Task: estimate the r2SCAN-D4//ωB97X-D3(BJ) result for gaseous FeF(CO) (name: carbonylfluoroiron) (remark: not checked against measurements).
Answer: IP_ad 8.50 eV, vertical electron affinity 1.16 eV, AEA 1.29 eV and first VDE of the corresponding monoanion 1.40 eV

Task: estimate the B2GP-PLYP-D3(BJ)//ωB97X-D3(BJ) result for gaseous Fe(CO)2 (name: dicarbonyliron) (remark: this method's mean absolute error is over its lab check's limit; spin-contaminated).
Answer: IP_ad 6.83 eV

Q: What does ωB97M-V//ωB97X-D3(BJ) give for gaseous SiF(NiPr2) (name: (diisopropylamido)fluorosilicon) (remark: not checked against measurements)?
A: The IP_ad is 8.29 eV.

Task: estimate the PBE0-D3(BJ)//ωB97X-D3(BJ) result for gaseous GeCl3(NHtBu) (name: (tert-butylamino)trichlorogermane) (remark: not checked against measurements; the ion is at best metastable).
Answer: IP_ad 8.60 eV

Q: What does r2SCAN-D4//ωB97X-D3(BJ) give for gaseous CCl2 (name: dichloromethylene)?
A: The IP_ad is 8.90 eV.

Q: What does ωB97M-V//ωB97X-D3(BJ) give for gaseous WCl5(NEtMe) (name: pentachloro(ethylmethylamido)tungsten) (remark: not checked against measurements; the ion is at best metastable)?
A: The IP_ad is 8.67 eV.

Task: estimate the ωB97M-V//ωB97X-D3(BJ) result for gaseous ZnMe(NCMe) (name: (acetonitrile)(methyl)zinc) (remark: not checked against measurements).
Answer: IP_ad 4.76 eV

Q: What does r2SCAN-D4//ωB97X-D3(BJ) give for gaseous SiF3Cl (name: chlorotrifluorosilane)?
A: The IP_ad is 12.50 eV.

Task: estimate the ωB97M-V//ωB97X-D3(BJ) result for gaseous CH3CHCH2CH3 (remark: not checked against measurements).
Answer: IP_ad 7.09 eV

Task: estimate the PBE0-D3(BJ)//ωB97X-D3(BJ) result for gaseous SnCl2(OtBu) (name: (tert-butoxo)dichlorotin) (remark: not checked against measurements; the ion is at best metastable).
Answer: IP_ad 7.99 eV

Q: What does PBE0-D3(BJ)//ωB97X-D3(BJ) give for gaseous ZrFCl2 (name: dichlorofluorozirconium) (remark: not checked against measurements)?
A: The IP_ad is 7.87 eV and the vertical electron affinity is 1.07 eV.

Q: What does B2GP-PLYP-D3(BJ)//ωB97X-D3(BJ) give for gaseous Ru(MeCp) (name: (methylcyclopentadienyl)ruthenium) (remark: not checked against measurements)?
A: The IP_ad is 5.42 eV and the vertical electron affinity is 0.47 eV.

Task: estimate the ωB97M-V//ωB97X-D3(BJ) result for gaseous Ta(NEt)F2 (name: (ethylimido)difluorotantalum) (remark: not checked against measurements).
Answer: IP_ad 7.97 eV

Q: What does ωB97M-V//ωB97X-D3(BJ) give for gaseous AsMe(SMe) (name: (methanethiolato)(methyl)arsenic) (remark: not checked against measurements)?
A: The IP_ad is 7.11 eV.

Task: estimate the PBE0-D3(BJ)//ωB97X-D3(BJ) result for gaseous SiCl3 (name: silicon trichloride).
Answer: IP_ad 7.95 eV

Task: estimate the ωB97M-V//ωB97X-D3(BJ) result for gaseous Fe(NH2) (name: amidoiron) (remark: not checked against measurements; a ground state's spin is unsure).
Answer: IP_ad 6.95 eV

Task: estimate the CCSD(T)//ωB97X-D3(BJ) result for gaseous CrO2Br2 (name: dibromodioxochromium) (remark: not checked against measurements; a large triples correction; spin-contaminated).
Answer: adiabatic ionisation energy to the rearranged cation 11.32 eV, AEA 3.66 eV and first VDE of the corresponding monoanion 3.81 eV

Q: What does ωB97M-V//ωB97X-D3(BJ) give for gaseous CoClBr2 (name: dibromochlorocobalt) (remark: not checked against measurements; unsure, as CCSD(T) disagrees; an electronic state is unsure)?
A: The adiabatic ionisation energy to the rearranged cation is 9.59 eV.

Task: estimate the ωB97M-V//ωB97X-D3(BJ) result for gaseous Ir(NH2)2 (name: diamidoiridium) (remark: not checked against measurements; a ground state's spin is unsure).
Answer: IP_ad 8.03 eV

Task: estimate the ωB97M-V//ωB97X-D3(BJ) result for gaseous Zr(NEt2)2 (name: bis(diethylamido)zirconium) (remark: not checked against measurements; a ground state's spin is unsure; spin-contaminated).
Answer: adiabatic ionisation energy to the rearranged cation 5.01 eV, vertical electron affinity 0.19 eV and AEA 0.35 eV

Q: What does ωB97M-V//ωB97X-D3(BJ) give for gaseous TiF3(thf) (name: trifluoro(tetrahydrofuran)titanium) (remark: not checked against measurements)?
A: The IP_ad is 6.83 eV.

Task: estimate the ωB97M-V//ωB97X-D3(BJ) result for gaseous SeO2(OH) (name: hydroxodioxoselenium) (remark: not checked against measurements).
Answer: IP_ad 10.43 eV, vertical electron affinity 3.43 eV, AEA 3.93 eV and first VDE of the corresponding monoanion 4.20 eV

Task: estimate the CCSD(T)//ωB97X-D3(BJ) result for gaseous WI5 (name: tungsten pentaiodide) (remark: not checked against measurements; a ground state's spin is unsure; the ion may have a lower form).
Answer: IP_ad 7.78 eV

Task: estimate the PBE0-D3(BJ)//ωB97X-D3(BJ) result for gaseous BiMe (name: methylbismuth).
Answer: IP_ad 7.49 eV